chlorinated (1̄11) face of monoclinic-phase HfO₂ with 2.3 singly coordinated and 6.9 bridging Cl ligands per nm², reaction Ru(tmm)(CO)3 → Ru(tmm)(CO)2* + CO (Ru(tmm)(CO)3 = tricarbonyl(trimethylenemethane)ruthenium), supercell area 1.31 nm², p_gas = 10 Pa
functional: transition-state theory on optB88-vdW//r²SCAN+rVV10
remark: not checked against measurements; includes the strain of a crowded layer
Arrhenius activation energy of desorption of the gaseous product (250 °C): 0.17 eV
log10 of the rate constant of desorption of the gaseous product in s⁻¹ (250 °C): 12.3